the gas-phase protolysis Sc(Me-amd)Cp2 + HCOOH → Sc(Me-amd)(HCOO)Cp + CpH (Me-amd: N,N'-dimethylacetamidinate) was studied in transition-state theory with Eckart tunneling on r2SCAN-D4//ωB97X-D3(BJ) (remark: the same calculation in ωB97M-V missed its lab check on rates), where its log10 k at 100 °C (high-pressure limit, k in cm³ molecule⁻¹ s⁻¹) equals -15.5, its log10 k at 200 °C (high-pressure limit, k in cm³ molecule⁻¹ s⁻¹) equals -15.4, its log10 k at 300 °C (high-pressure limit, k in cm³ molecule⁻¹ s⁻¹) equals -15.3 and its log10 k at 400 °C (high-pressure limit, k in cm³ molecule⁻¹ s⁻¹) equals -15.1.
Within transition-state theory with Eckart tunneling on r2SCAN-D4//ωB97X-D3(BJ), the gas-phase reaction MoOCl3I + HI → MoOCl2I2 + HCl (remark: the same calculation in ωB97M-V missed its lab check on rates) is found to have a log10 k at 100 °C (high-pressure limit, k in cm³ molecule⁻¹ s⁻¹) of -19.9, a log10 k at 200 °C (high-pressure limit, k in cm³ molecule⁻¹ s⁻¹) of -18.7, a log10 k at 300 °C (high-pressure limit, k in cm³ molecule⁻¹ s⁻¹) of -17.8 and a log10 k at 400 °C (high-pressure limit, k in cm³ molecule⁻¹ s⁻¹) of -17.2.
Within transition-state theory with Eckart tunneling on ωB97M-V//ωB97X-D3(BJ), the gas-phase abstraction Co(Me-amd)2 + CH3 → Co(CH3NC(CH3)NCH2)(Me-amd) + CH4 (Me-amd: N,N'-dimethylacetamidinate) (remark: not checked against measurements) is found to have a log10 k at 100 °C (high-pressure limit, k in cm³ molecule⁻¹ s⁻¹) of -21.7, a log10 k at 200 °C (high-pressure limit, k in cm³ molecule⁻¹ s⁻¹) of -20.1, a log10 k at 300 °C (high-pressure limit, k in cm³ molecule⁻¹ s⁻¹) of -19.0 and a log10 k at 400 °C (high-pressure limit, k in cm³ molecule⁻¹ s⁻¹) of -18.2.
Within transition-state theory with Eckart tunneling on PBE0-D3(BJ)//ωB97X-D3(BJ), the gas-phase abstraction Ta((CH3)3CN)(N(CH3)2)3 + OH → Ta(CH3C(CH2)(CH3)N)(N(CH3)2)3 + H2O (remark: not checked against measurements; overstated, as the saddle lies below the reactants; the pair may be trapped as a complex) is found to have a log10 k at 100 °C (high-pressure limit, k in cm³ molecule⁻¹ s⁻¹) of -10.3, a log10 k at 200 °C (high-pressure limit, k in cm³ molecule⁻¹ s⁻¹) of -10.9, a log10 k at 300 °C (high-pressure limit, k in cm³ molecule⁻¹ s⁻¹) of -11.2 and a log10 k at 400 °C (high-pressure limit, k in cm³ molecule⁻¹ s⁻¹) of -11.4.